Compound  Symmetry  Case  Theory  Remark  Result
RuSi (ruthenium silicide)  No. 221  Na solute, rich limits from the elemental reference phases or the onset of spontaneous vacancy formation, neglecting secondary compound phases  PBEsol on r2SCAN geometries  not checked against measurements  equilibrium E$_{a}$ for interstitial diffusion from the ground-state site, Ru-rich 9.80 eV; equilibrium E$_{a}$ for interstitial diffusion from the ground-state site, Si-rich 8.88 eV
CH$_{3}$CH$_{2}$OH on Ru(0001) with 2.9 TMM nm⁻² preadsorbed  -  1.02 nm² cell, tmm: trimethylenemethane  r2SCAN+rVV10//rev-vdW-DF2  the same calculation in rev-vdW-DF2 missed its lab check on clean surfaces  E$_{ads}$ (negative if bound) -0.37 eV
low-density amorphous InGaZnO$_{4}$ (4.75 g/cm³)  -  In atom (bonded to 5 O; 3.36 Å from the defect) at an O vacancy (charge +2; the missing O was bonded to 2 Ga and 2 Zn; nearest metals Ga at 1.7 Å, Zn at 2.1 Å, Ga at 2.5 Å, Zn at 2.7 Å and Ga at 3.1 Å)  HSE06 on r2SCAN geometries  such values missed their lab check, which had only other elements; a learned potential made the glass; includes a lasting rearrangement of the glass  nuclear quadrupole interaction constant C_Q(¹¹⁵In) -442 MHz
bare alpha-quartz SiO$_{2}$ (0001) with bridging-oxygen (siloxane) termination  -  reaction ZrCp(NMe2)3 → Zr(C5H5)(NMe2)2* + NMe2* (dissociative adsorption), 1.44 nm² supercell  r2SCAN+rVV10  another bond may react more easily; may be largely strain  change in the outward cell dipole on forming the adsorbed products, relative to the surface before the step 0.65 e Å